{"formula": "(111)-oriented CoSi2 with a bare surface ending in the atomic planes Si, Co, Si", "case": "O atom (bonded to C and Si, and to Si of the surface) of intact adsorbed SiMe3(OMe), coverage = 0.91/nm2", "xc": "RPBE ΔSCF on r2SCAN+rVV10 geometries", "remark": "not checked against measurements", "core-level O 1s binding-energy shift (relative to O bonded to C and Si in gaseous SiMe3(OMe), after adding the adsorbate-free surface's work function) [eV]": 0.63}
{"formula": "cassiterite (SnO2)", "case": "In on the Sn site, charge -1, atom: O with 2 Sn at 2.01 to 2.03 Å and 1 In at 2.15 Å, 2.1 Å from the defect", "xc": "r2SCAN ΔSCF", "remark": "such values missed their lab check", "O 1s core-level shift relative to the perfect crystal [eV]": -0.79, "initial-state contribution to the O 1s core-level shift relative to the perfect crystal [eV]": -0.83, "final-state contribution to the O 1s core-level shift relative to the perfect crystal [eV]": 0.04}
{"formula": "a-InGaZnO4 cooled at a rate of 270 × 10¹² K/s", "case": "O atom (neighbours Zn at 1.93 Å (which has 4 O), Zn at 2.05 Å (4 O), In at 2.18 Å (6 O), In at 2.39 Å (6 O); 2.59 Å from the defect) at an O vacancy (charge 0; the missing O was bonded to 1 In, 1 Ga and 2 Zn; nearest metals Ga at 1.5 Å, Zn at 1.8 Å, In at 2.3 Å, Zn at 2.6 Å and Ga at 3.4 Å)", "xc": "HSE06 ΔSCF on r2SCAN geometries", "remark": "not checked against measurements; a learned potential made the glass; the structure isn't a minimum in HSE06; includes a lasting rearrangement of the glass", "XPS chemical shift ΔE_b of the O 1s level relative to its mean in the defect-free film [eV]": -0.37}
{"formula": "c-In2O3", "case": "Si on the In site, charge +1, on the In site with 6 O at 2.18 Å, atom: O with 1 Si at 1.86 Å and 3 In at 2.22 to 2.31 Å, 1.9 Å from the defect", "xc": "r2SCAN ΔSCF", "remark": "such values missed their lab check", "O 1s core-level shift relative to the perfect crystal [eV]": 0.51, "initial-state contribution to the O 1s core-level shift relative to the perfect crystal [eV]": 0.36, "final-state contribution to the O 1s core-level shift relative to the perfect crystal [eV]": 0.15}
{"formula": "amorphous In-Ga-Zn-O (In:Ga:Zn = 10:1:1)", "case": "O atom (of a hydroxyl; neighbours In at 2.23 Å (which has 6 O), In at 2.35 Å (6 O), In at 2.41 Å (6 O); H at 0.971 Å; 0.97 Å from the defect) at interstitial H (charge +1; as a hydroxyl; nearest metals In at 2.5 Å, In at 2.6 Å, In at 2.6 Å, In at 2.9 Å and In at 3.1 Å)", "xc": "HSE06 ΔSCF on r2SCAN geometries", "remark": "a learned potential made the glass; without the cell's charged background, about 0.2 eV higher per unit of positive charge", "XPS chemical shift ΔE_b of the O 1s level relative to its mean in the defect-free film [eV]": 1.44}
{"formula": "atomistic model 2 of SiO2 on the (001) surface of silicon", "case": "O atom (bonded to 2 Si at 1.61 to 1.64 Å with an angle of 148°; 2.6 Å from the defect's centre; 0.4 Å into the amorphous SiO2 from the interface) at interstitial H (charge +1; 0.2 Å into the Si from the interface) in a stack", "xc": "HSE06 ΔSCF", "remark": "atoms' shifts narrowly missed their lab check; one small model of the interface; includes a wider rearrangement of the stack; atoms move off their sites", "O 1s binding energy shift relative to the average inside the defect-free amorphous SiO2 [eV]": -0.25}
{"formula": "dehydrated amorphous SiO2 with strained, exposed Si sites and 1.4 free OH/nm²", "case": "O atom (in CH3O; bonded to C, and to Si of the surface) of reacted SiPh(OMe)3 (split into C8H11O2Si (on O) and CH3O (on Si)), coverage = 0.69/nm2", "xc": "HSE06 ΔSCF on r2SCAN+rVV10 geometries", "remark": "not checked against measurements; one small patch, and a learned potential made the glass; the surface is metastable, as it has a lower form; other products may be lower", "core-level O 1s binding-energy shift (relative to O bonded to C and Si in gaseous SiPh(OMe)3) [eV]": -0.32}
{"formula": "diamond cubic Si", "sg": "Fd-3m", "case": "interstitial N paired with interstitial O, charge +1, atom: O with 3 Si at 1.77 to 1.83 Å, part of the defect", "xc": "r2SCAN ΔSCF", "remark": "such values missed their lab check; one k-point can split like atoms by about 0.3 eV", "ΔE_B(O 1s) relative to O_i (q = 0) [eV]": 2.09, "O 1s BE shift due to initial-state effects, relative to the O_i defect at q = 0 [eV]": 2.35, "final-state screening term in ΔE_B(O 1s) relative to O_i(q = 0) [eV]": -0.26}
{"formula": "amorphous HfO2 bearing 6.7 OH groups per square nanometer", "case": "O atom (bonded to Mo) of intact adsorbed MoOCl4, coverage = 0.84/nm2", "xc": "r2SCAN ΔSCF on r2SCAN+rVV10 geometries", "remark": "not checked against measurements; one small patch, and a learned potential made the glass; at best metastable, as a reacted form is lower; a bond of the surface opens; less sure, as electrons probably drifted into a level that the hole pulls down", "O 1s CLS vs. Mo-bonded O in gas-phase MoOCl4 [eV]": -2.84, "final-state component ΔE_final of the O 1s shift from O bonded to Mo in MoOCl4 gas [eV]": -1.35}
{"formula": "amorphous In-Ga-Zn-O (In:Ga:Zn = 5:1:3)", "case": "O atom (neighbours Zn at 1.92 Å (which has 4 O), In at 2.04 Å (6 O), In at 2.06 Å (6 O)), undefected host, quenched structure no. 4", "xc": "HSE06 ΔSCF on r2SCAN geometries", "remark": "not checked against measurements; a learned potential made the glass", "XPS chemical shift ΔE_b of the O 1s level relative to its mean in the defect-free film [eV]": -0.33}
{"formula": "amorphous In-Ga-Zn-O (In:Ga:Zn = 1:2:1)", "case": "O atom (neighbours Ga at 1.83 Å (which has 5 O), Ga at 1.88 Å (4 O), In at 2.14 Å (6 O); 2.69 Å from the defect) at interstitial H (charge -1; as H on metal; nearest metals Zn at 1.7 Å, Ga at 1.9 Å, Zn at 2.6 Å, Ga at 2.9 Å and In at 3.0 Å)", "xc": "HSE06 ΔSCF on r2SCAN geometries", "remark": "not checked against measurements; a learned potential made the glass; usually not the lowest form at this charge; includes a lasting rearrangement of the glass; without the cell's charged background, about 0.2 eV higher per unit of positive charge", "XPS chemical shift ΔE_b of the O 1s level relative to its mean in the defect-free film [eV]": -0.84}
{"formula": "clean (110) surface of tungsten", "case": "O atom (in C5MoO5; bonded to C, and to W of the surface) of the adsorbed product of the step Mo(CO)6 → Mo(CO)5* + CO*, coverage = 0.88/nm2", "xc": "RPBE ΔSCF on r2SCAN+rVV10 geometries", "remark": "not checked against measurements; the product may have lower forms", "O 1s XPS chemical shift (work function of the adsorbate-free surface added) from O bound to C in gas-phase molybdenum hexacarbonyl [eV]": -4.13}
{"formula": "amorphous InGaO_x (In/Ga = 3/1)", "case": "O atom (neighbours In at 1.99 Å (which has 4 O), In at 2.05 Å (5 O), In at 2.13 Å (6 O); 2.01 Å from the defect) at an O vacancy (charge +2; the missing O was bonded to 3 In; nearest metals In at 2.2 Å, In at 2.3 Å, In at 2.3 Å, In at 3.6 Å and In at 3.6 Å)", "xc": "r2SCAN ΔSCF", "remark": "not checked against measurements; a learned potential made the glass; without the cell's charged background, about 0.2 eV higher per unit of positive charge", "XPS chemical shift ΔE_b of the O 1s level relative to its mean in the defect-free film [eV]": 0.20}
{"formula": "amorphous In-Ga-Zn oxide (In:Ga:Zn = 1:1:4)", "case": "O atom (neighbours Zn at 1.91 Å (which has 4 O), Zn at 1.96 Å (4 O), Zn at 2.00 Å (4 O), Zn at 2.11 Å (4 O); 3.46 Å from the defect) at an O vacancy holding one H (charge +1; as H on metal; the missing O was bonded to 4 Zn; nearest metals Zn at 2.1 Å, Zn at 2.3 Å, Zn at 2.4 Å, Zn at 2.6 Å and Zn at 3.3 Å)", "xc": "LAK ΔSCF on r2SCAN geometries", "remark": "not checked against measurements; a learned potential made the glass; includes a lasting rearrangement of the glass; without the cell's charged background, about 0.2 eV higher per unit of positive charge", "XPS chemical shift ΔE_b of the O 1s level relative to its mean in the defect-free film [eV]": 0.03}
{"formula": "orthorhombic Hf0.5Zr0.5O2 between TiN(111) electrodes with 5.6 more O per nm²", "case": "O atom (bonded to 2 Hf at 2.11 to 2.27 Å and 2 Zr at 2.19 to 2.23 Å; 2.6 Å from the defect's centre; 4.1 Å into the orthorhombic Hf0.5Zr0.5O2 from the electrode's outer plane that the polarization points away from) at interstitial H (2.2 Å into the orthorhombic Hf0.5Zr0.5O2 from the electrode's outer plane that the polarization points away from) in a stack", "xc": "r2SCAN ΔSCF", "remark": "atoms' shifts narrowly missed their lab check; one small model of the interface; the oxide has a head-to-head domain wall", "O 1s core-level shift relative to the same atom in the defect-free structure [eV]": -0.16}
{"formula": "clean (110) surface of molybdenum", "case": "O atom (in C5MoO5; bonded to C; one of 2 alike) of the adsorbed product of the step Mo(CO)6 → Mo(CO)5* + CO*, coverage = 0.89/nm2", "xc": "r2SCAN ΔSCF on r2SCAN+rVV10 geometries", "remark": "not checked against measurements; the product may have lower forms", "O 1s XPS chemical shift (work function of the adsorbate-free surface added) from O bound to C in gas-phase molybdenum hexacarbonyl [eV]": -2.73, "initial-state part of the O 1s shift (relative to O bonded to C in gaseous hexacarbonylmolybdenum, after adding the adsorbate-free surface's work function) [eV]": -0.41, "final-state (screening) part of the O 1s shift (relative to O bonded to C in gaseous hexacarbonylmolybdenum, after adding the adsorbate-free surface's work function) [eV]": -2.32}
{"formula": "amorphous InZnO_x (In/Zn = 1/3)", "case": "O atom (of a hydroxyl; neighbours Zn at 1.96 Å (which has 4 O), Zn at 2.06 Å (4 O), In at 2.27 Å (6 O); H at 1.007 Å; 1.01 Å from the defect) at interstitial H (charge -1; as a hydroxyl; nearest metals In at 2.3 Å, Zn at 2.4 Å, Zn at 2.6 Å, In at 2.7 Å and Zn at 2.7 Å)", "xc": "r2SCAN ΔSCF", "remark": "a learned potential made the glass; it may ionize in a larger cell; metals trap two of the electrons, and in HSE06 such forms are almost never as stable as charge +1; without the cell's charged background, about 0.2 eV higher per unit of positive charge", "XPS chemical shift ΔE_b of the O 1s level relative to its mean in the defect-free film [eV]": 1.75}
{"formula": "La-incorporated HfO2/SiO2 on Si(001)", "case": "O atom (bonded to 2 Si at 1.62 to 1.73 Å with an angle of 153°; 1.7 Å from the defect's centre; at the Si/SiO2 interface at the channel's upper face) at a Si dangling bond (backed by two Si and one O) (charge -1; 0.2 Å into the Si from the Si/SiO2 interface at the channel's upper face) in a stack", "xc": "HSE06 ΔSCF", "remark": "atoms' shifts narrowly missed their lab check; one small model of the interface", "O 1s core-level shift relative to the same atom in the defect-free structure [eV]": -1.09}
{"formula": "amorphous In-Ga-Zn oxide (In:Ga:Zn = 1:1:2)", "case": "hydroxyl's O at interstitial H (charge -1; with two electrons trapped on metals)", "xc": "LAK ΔSCF on r2SCAN geometries", "remark": "a learned potential made the glass; without the cell's charged background, about 0.2 eV higher per unit of positive charge; some sites may ionize in a larger cell; some sites aren't minima in HSE06; most sites include a lasting rearrangement of the glass; most sites are probably less stable than at charge +1", "site-averaged O 1s CLS (21 sites, site BE minus mean O BE in the defect-free film) [eV]": 1.24, "lowest O 1s core-level shift among 21 sites, relative to the mean O 1s binding energy of the defect-free film [eV]": 0.45, "highest O 1s core-level shift among 21 sites, relative to the mean O 1s binding energy of the defect-free film [eV]": 2.00, "O 1s ⟨ΔE_b⟩ over the 4 sites with bonds to 1 In, 1 Ga and 1 Zn (zero at the mean O binding energy of the film without defects) [eV]": 1.26, "mean O 1s binding-energy shift of the 9 sites coordinated by 1 In and 2 Zn, referenced to the mean for O in the defect-free film [eV]": 1.15}
{"formula": "(010)-oriented monoclinic HfO2 between two (001)-oriented TiN electrodes with O added at an areal density of 7.5 nm⁻²", "case": "O atom (bonded to 2 Ti at 1.76 to 2.13 Å and 1 Hf at 2.09 Å; 3.1 Å from the defect's centre; 2.0 Å into the monoclinic HfO2(010) from the electrode's outer plane) at Si on Hf's site (3.4 Å into the monoclinic HfO2(010) from the electrode's outer plane) in a stack", "xc": "r2SCAN ΔSCF", "remark": "atoms' shifts narrowly missed their lab check; one small model of the interface", "O 1s core-level shift relative to the same atom in the defect-free structure [eV]": 0.08}
{"formula": "alpha-Al2O3", "sg": "R-3c", "case": "Zn on the Al site paired with an O monovacancy, charge -1, atom: O with 3 Al at 1.81 to 1.91 Å and 1 Zn at 2.06 Å, 2.1 Å from the defect", "xc": "r2SCAN ΔSCF", "remark": "such values missed their lab check", "O 1s core-level shift relative to the perfect crystal [eV]": -1.02, "initial-state contribution to the O 1s core-level shift relative to the perfect crystal [eV]": -0.81, "final-state contribution to the O 1s core-level shift relative to the perfect crystal [eV]": -0.21}
{"formula": "amorphous In-Ga-Zn-O (In:Ga:Zn = 2:2:1)", "case": "O atom (neighbours Ga at 1.91 Å (which has 4 O), Ga at 1.96 Å (5 O), Zn at 1.96 Å (5 O), Zn at 2.23 Å (3 O); 3.18 Å from the defect) at interstitial H (charge -1; as H on metal; nearest metals Zn at 1.6 Å, In at 2.0 Å, In at 3.3 Å, Ga at 3.4 Å and In at 3.6 Å)", "xc": "HSE06 ΔSCF on r2SCAN geometries", "remark": "not checked against measurements; a learned potential made the glass; usually not the lowest form at this charge; includes a lasting rearrangement of the glass; without the cell's charged background, about 0.2 eV higher per unit of positive charge", "XPS chemical shift ΔE_b of the O 1s level relative to its mean in the defect-free film [eV]": 0.52}
{"formula": "Ru(0001)/a-HfO2/Ru(0001)", "case": "O atom (bonded to 3 Hf at 2.01 to 2.14 Å; 5.0 Å into the amorphous HfO2 from the electrode's outer plane) in a stack", "xc": "r2SCAN ΔSCF", "remark": "atoms' shifts narrowly missed their lab check; one small model of the interface; the stack has a lower, rebuilt form; the shift's zero is unsure by a few tenths of an eV", "O 1s peak shift toward higher binding energy from the average position in a-HfO2 at 3 to 5.5 Å from the metal surface [eV]": 0.03}
{"formula": "wurtzite ZnO", "sg": "P63mc", "case": "Hg on Zn's site, charge 0, atom: O with 3 Zn at 1.96 Å and 1 Hg at 2.24 Å, 2.2 Å from the defect", "xc": "r2SCAN ΔSCF", "remark": "such values missed their lab check", "O 1s core-level shift relative to the perfect crystal [eV]": -0.28, "initial-state contribution to the O 1s core-level shift relative to the perfect crystal [eV]": 0.06, "final-state contribution to the O 1s core-level shift relative to the perfect crystal [eV]": -0.34}
{"formula": "amorphous In-Ga-Zn-O (In:Ga:Zn = 2:1:1)", "case": "O atom (neighbours Ga at 1.80 Å (which has 4 O), Zn at 1.96 Å (4 O), In at 2.12 Å (6 O); 3.21 Å from the defect) at interstitial H (charge -1; as H on metal; nearest metals Zn at 1.6 Å, In at 1.8 Å, In at 3.2 Å, In at 3.4 Å and Ga at 3.5 Å)", "xc": "r2SCAN ΔSCF", "remark": "not checked against measurements; a learned potential made the glass; usually not the lowest form at this charge; includes a lasting rearrangement of the glass; without the cell's charged background, about 0.2 eV higher per unit of positive charge", "XPS chemical shift ΔE_b of the O 1s level relative to its mean in the defect-free film [eV]": -0.32}
{"formula": "SiO2 on diamond(111)", "case": "O atom (bonded to 2 Si at 1.61 to 1.62 Å with an angle of 136°; 5.2 Å into the amorphous SiO2 from the interface) in a stack", "xc": "PBEsol ΔSCF on HSE06 geometries", "remark": "atoms' shifts narrowly missed their lab check; one small model of the interface", "core-level shift (CLS) of O 1s from its mean binding energy at interior sites of the amorphous SiO2 [eV]": -0.11, "initial-state shift ΔE_B of the O 1s level relative to its mean in the interior of the amorphous SiO2 [eV]": -0.11, "O 1s binding-energy shift due to final-state effects (reference: average line inside the amorphous SiO2 film) [eV]": 0.00}
{"formula": "hydroxylated β-Ga2O3(010), with 5.8 terminal OH and 5.8 bridging OH per nm²", "case": "O atom (in ClMoO2; bonded to Mo) of the adsorbed product of the step O-H* + MoO2Cl2 → O-MoO2Cl* + HCl, coverage 0.73 per nm²", "xc": "PBEsol ΔSCF on r2SCAN+rVV10 geometries", "remark": "not checked against measurements; the product may have lower forms", "O 1s CLS vs. Mo-bonded O in gas-phase MoO2Cl2 [eV]": -2.34}
{"formula": "metal-insulator-metal stack (amorphous Al2O3, TiN(001) electrodes, O excess of 5.2 atoms/nm²)", "case": "O atom (bonded to 2 Al at 1.83 to 1.89 Å and 1 La at 2.39 Å; bonded to the added La; 4.2 Å into the amorphous Al2O3 from the electrode's outer plane) at La on Al's site (3.6 Å into the amorphous Al2O3 from the electrode's outer plane) in a stack", "xc": "PBEsol ΔSCF on r2SCAN geometries", "remark": "atoms' shifts narrowly missed their lab check; one small model of the interface; the stack has a lower, rebuilt form; includes a wider rearrangement of the stack; atoms move off their sites; the shift's zero is unsure by a few tenths of an eV", "O 1s XPS peak shift toward higher binding energy relative to the mean line of defect-free a-Al2O3 at 3–5.5 Å from the metal [eV]": -0.85, "initial-state binding-energy shift ΔE_init of O 1s w.r.t. the site average in pristine a-Al2O3 at a distance of 3 to 5.5 Å from the metal [eV]": -0.30, "screening part of the O 1s XPS chemical shift, measured from the mean line position 3–5.5 Å away from the metal in amorphous Al2O3 with the defect absent [eV]": -0.55}
{"formula": "HfO2 (monoclinic, (001) orientation) on SiO2 (amorphous)", "case": "O atom (bonded to 1 Si at 1.67 Å and 1 Hf at 1.92 Å with an angle of 137°; bonded to the added Hf; 2.4 Å into the amorphous SiO2 from the interface) at interstitial Hf (charge -2; 1.1 Å into the amorphous SiO2 from the interface) in a stack", "xc": "r2SCAN ΔSCF on HSE06 geometries", "remark": "atoms' shifts narrowly missed their lab check; one small model of the interface; includes a wider rearrangement of the stack; atoms move off their sites", "O 1s core-level shift relative to the same atom in the defect-free structure [eV]": -3.13}
{"formula": "SiO2/GaN (polar faces)", "case": "O atom (bonded to 3 Si at 1.72 to 1.81 Å; 4.6 Å from the defect's centre; 3.0 Å into the amorphous SiO2 from the interface at the Ga face (0001) of GaN) at an O vacancy (charge +2; 1.2 Å into the amorphous SiO2 from the interface at the Ga face (0001) of GaN) in a stack", "xc": "PBEsol ΔSCF on HSE06 geometries", "remark": "atoms' shifts narrowly missed their lab check; one small model of the interface; atoms move off their sites", "O 1s core-level shift relative to the same atom in the defect-free structure [eV]": 2.65, "initial-state contribution to the O 1s core-level shift relative to the same atom without the defect [eV]": 2.98, "final-state contribution to the O 1s core-level shift relative to the same atom without the defect [eV]": -0.33}
{"formula": "amorphous In-Ga oxide (In:Ga = 1:1)", "case": "O atom (neighbours Ga at 1.83 Å (which has 4 O), In at 2.11 Å (6 O), In at 2.12 Å (5 O); 2.74 Å from the defect) at an O vacancy holding one H (charge +1; as H on metal; the missing O was bonded to 2 In and 1 Ga; nearest metals Ga at 1.7 Å, In at 2.1 Å, In at 2.8 Å, Ga at 3.1 Å and Ga at 3.2 Å)", "xc": "LAK ΔSCF on r2SCAN geometries", "remark": "not checked against measurements; a learned potential made the glass; without the cell's charged background, about 0.2 eV higher per unit of positive charge", "XPS chemical shift ΔE_b of the O 1s level relative to its mean in the defect-free film [eV]": 0.05}
{"formula": "amorphous In-Ga-Zn-O (In:Ga:Zn = 2:1:2)", "case": "O atom (neighbours Zn at 1.88 Å (which has 3 O), Zn at 1.94 Å (4 O), In at 2.03 Å (6 O); 3.02 Å from the defect) at an O vacancy (charge 0; the missing O was bonded to 1 In and 3 Zn; nearest metals Zn at 1.5 Å, Zn at 1.6 Å, In at 2.0 Å, Zn at 3.1 Å and Ga at 3.6 Å)", "xc": "r2SCAN ΔSCF", "remark": "not checked against measurements; a learned potential made the glass", "XPS chemical shift ΔE_b of the O 1s level relative to its mean in the defect-free film [eV]": -0.49}